Simulation summary

According to HSE06 on r2SCAN+rVV10 geometries, polar orthorhombic (Pca21) Hf0.25Zr0.75O2 with Ca on 3.12% of the cation sites and compensating vacancies on 1.56% of the O sites (stress-free, one quasi-random Zr24Hf7CaO63 cell, lowest unconstrained path found for polarization reversal in 32 formula units) (remark: not checked against measurements) has an energy barrier for polarization reversal of 33.2 meV per formula unit.
At the RPBE on rescaled PBEsol geometries level, atomic iodine adsorbed on the (111) surface of copper (Cu) (space group Fm-3m, #225) (stepped (557) surface, unreconstructed, close-packed {100}-faceted steps, 12.4 Å terraces, I adsorbed every 7.6 Å along the step, coordinated to 2 Cu at its edge, 2 at its base and 1 in the terrace) (remark: not checked against measurements) shows a relative energy ΔE with respect to the most favorable terrace site of -0.02 eV.
At the DFT (r2SCAN) level, a suspended 0.87 nm diameter [0001]-oriented nanowire of niobium disilicide (NbSi2) (space group P6222, #180) (27 atoms per unit cell, composition Nb9Si18) (remark: partly reconstructed from the ideal cut; magnetic here, unlike the bulk, perhaps spuriously; functionals differ widely on its moments; another spin state competes; another spin state is nearly tied, and may conduct very differently) shows a N(E_F) of 0.314 states/(eV atom).
According to DD-PBE0 on HSE06 geometries, C on O's site next to F on O's site in bixbyite In2O3 (space group Ia-3) (charge 0, spin 1/2, about C1 symmetry, nucleus: In with 5 O at 2.18 to 2.21 Å and 1 C at 2.33 Å, 2.33 Å from the atom with the most spin) (remark: this charge is never the stable one; the isotropic part lacks core polarization) has a ¹¹⁵In isotropic hyperfine constant of 372 MHz and an anisotropic ¹¹⁵In hyperfine interaction constant b (A∥ = a + 2b) of 38.0 MHz.